Computed values

MgHf4N5 [I4/m], (100) surface, 10.6 Å film by HSE12s => N(E) within ~0.2 eV of E_F 0.297 states/eV per atom